DFT results

MgBeSe2 in I-42d | evGW0 from r2SCAN | smallest direct gap from eigenvalue self-consistent GW0 4.69 eV
Ga₂GeTe in No. 122 | evGW0 from r2SCAN | smallest direct gap from eigenvalue self-consistent GW0 1.14 eV